Calculated properties

PBEsol run on monoclinic ordered Ge0.5Si0.5O2 (P2_1, monoclinic), (001)-plane biaxial strain: +1.5% finished: volume = 15.0 Å³ per atom
PBEsol run on monoclinic Ni6Pd2GeSi7 (Pm, monoclinic) finished: volume = 12.7 Å³ per atom
PBEsol run on monoclinic hafnium tantalum nitride HfTaN (Pm, monoclinic), Pm atomic arrangement with 42% mixed pairs finished: volume = 13.9 Å³ per atom
MACE-MPA-0 (machine-learned potential) run on trigonal indium gallium aluminum antimonide In3Ga2AlSb6 (P3m1, trigonal), P3m1 atomic arrangement with 12% mixed pairs finished: volume = 32.9 Å³ per atom